First-principles data

At the r²SCAN level, PbICl (Pnma) shows a high-frequency relative permittivity of 5.75, a min ω$_{opt}$(Γ) of 22 cm⁻¹, a highest phonon frequency at Γ with the non-analytical term correction of 211 cm⁻¹ and a mean polar phonon frequency of 36 cm⁻¹.
According to GGA-PBEsol, BeF$_{4}$Ge (Pmn2$_{1}$) has a lowest principal piezoelectric d coefficient (E ∥ polar axis) of 0.4 pC/N, a highest piezoelectric coupling k² for thickness-shear vibration of 14.6 %, a maximum e$_{31}$,f of 0.48 C m⁻² and a maximum piezoelectric energy-harvesting FOM (e$_{31}$,f)²/(ε_0ε_r) of 5.4 GPa.
At the DD-r²SCANH with spin-orbit coupling level, O$_{4}$ReTl (I4$_{1}$/a) shows a lowest direct band-to-band transition energy minus band gap in DD-r2SCANH of 0.07 eV.
According to r²SCAN, PdRhTh$_{4}$ (I422) has a formation energy from the elements of -0.55 eV atom⁻¹.
According to r²SCAN, Al$_{3}$LuMgNi (Cmcm) has a density of 5.37 g/cm³, an E$_{hull}$ (compound itself excluded from the hull) of 22 meV per atom, an atomization energy per atom of 4.07 eV atom⁻¹ and an electronic DOS g(E$_{F}$) of 0.33 per eV per atom.
According to r²SCAN, of the electrons alone, at long wavelengths, O$_{9}$Y$_{2}$Zr$_{3}$ (P1) has an index of refraction of 2.117 and an optical birefringence of 0.031.
At the HSE level, KSe$_{2}$Y (R$\bar{3}$m) shows a calculated band gap of 2.77 eV.
According to TASK, behoite (BeH$_{2}$O$_{2}$) has a calculated TASK lowest direct band gap minus fundamental band gap of 0.00 eV.